thermal ALD of NiAl on Al-terminated NiAl(100) from Ni(dmap)2, then Al(CH3)3, then H2, doses: 10 Pa for 2 s then 100 Pa for 10 s then 100 Pa for 10 s, with 5 s purges, dmap: 1-dimethylamino-2-propoxide; a mean-field microkinetic model on r²SCAN+rVV10//rev-vdW-DF2 (worse than guessing on published processes) (remark: this model missed its lab check; growth from the precursor alone may be false; the precursor already loosens a ligand as it lands; the model has no sink for the precursor's carbon, so any that stays limits growth; saturation is unsure, as dense layers rebuild the surface; unlimited, CVD-like growth from an endless supply of gas, with solid C favoured; the cycles swing, perhaps falsely, and their mean is taken); net GPC (Al, 200 °C) 11 atoms/nm²; net GPC (Ni, 200 °C) 11 atoms/nm²